Calculated properties

formula  case  functional  remark  result
Zr(CH3)I3* + H* ⟶ ZrI3* + CH4* on the Al-terminated (110) slab of ZrAl3 in the D0₂₃ structure  -  harmonic transition-state theory on RPBE//rev-vdW-DF2  -  log₁₀(k_1/s⁻¹), forward step, per site with θ = 1 for each adsorbed reactant, T = 200 °C 4.9; log₁₀(k_1/s⁻¹), forward step, per site with θ = 1 for each adsorbed reactant, T = 300 °C 6.4; log₁₀(k_1/s⁻¹), forward step, per site with θ = 1 for each adsorbed reactant, T = 400 °C 7.5; log10 of the site-normalized backward rate constant in s⁻¹ at unit coverages, 300 °C 1.3
dissociation of adsorbed Si3H8 into adsorbed SiH3SiH2SiH2 and adsorbed H on Ni-terminated δ-Ni2Si(100), axes ordered b < a < c, at a PF3 precoverage of 2.9 nm⁻²  slab cell with a surface area of 1.05 nm²  rev-vdW-DF2  this method missed its lab check on clean surfaces' barriers; the layer rearranges into a higher form than its reference, and a lower one may exist; an adsorbate has partly split  E_a of the reverse step, with the products adsorbed apart as the reference 0.36 eV
reaction Ru(acac)2(CO)2* → Ru(acac)2(CO)* + CO* on Ru(0001) precovered with 5.0 CH3 per nm²  1.59 nm² cell, acac: acetylacetonate  RPBE//rev-vdW-DF2  the reactant is unbound in this method, so this means little  barrier height from the adsorbed reactant to the transition state 0.26 eV
indium monophosphide  pair made of nitrogen incorporated on the phosphorus sublattice and magnesium incorporated on the indium sublattice (NP–MgIn), charge -1, atom: N with 1 Mg at 2.10 Å and 3 In at 2.23 Å, part of the defect  PBEsol ΔSCF on r2SCAN geometries  such values missed their lab check; one k-point can split like atoms by about 0.3 eV  ΔE_B(N 1s) relative to N_P (q = 0) -0.54 eV